Computed values

kyawthuite (bismuth antimonate) by strained cells' stresses (r2SCAN) -> longitudinal elastic constant supplied to AMSET 185 GPa
chalcopyrite zinc germanium arsenide by strained cells' stresses (r2SCAN) -> longitudinal elastic constant supplied to AMSET 129 GPa
AlBiO6Te [P312] by strained cells' stresses (r2SCAN) -> longitudinal elastic constant supplied to AMSET 259 GPa
LuAsO4 (lutetium arsenate) [I4_1/amd] by strained cells' stresses (r2SCAN) -> longitudinal elastic constant supplied to AMSET 242 GPa
CaFe2O4-type CaCo2O4 by strained cells' stresses (r2SCAN) -> longitudinal elastic constant supplied to AMSET 391 GPa
SnTe4Zr [Cmc2_1] by strained cells' stresses (r2SCAN) -> longitudinal elastic constant supplied to AMSET 35 GPa
SrBiO3 [P21/c], temperature: 300, bands: hse06, carriers: holes, doping: 19 by strained cells' stresses (r2SCAN) -> longitudinal elastic constant supplied to AMSET 196 GPa
Cd5OS4 [I-4], temperature: 600, bands: hse06, carriers: electrons, doping: 19 by strained cells' stresses (r2SCAN+rVV10) -> longitudinal elastic constant supplied to AMSET 91 GPa